DFT results

compound  space group  system  theory  superconducting transition temperature at a doping of 0.1 electrons per atom [K]  anisotropic T_c at a doping of 0.1 electrons per atom [K]  electron-phonon coupling constant λ at a doping of 0.1 electrons per atom  logarithmic average phonon frequency ω_log at a doping of 0.1 electrons per atom [meV]
HgMgO₂  R3̄m  carriers: electrons, per-atom: 0.1  DFT (PBEsol)  4.8  6.4  0.65  17.4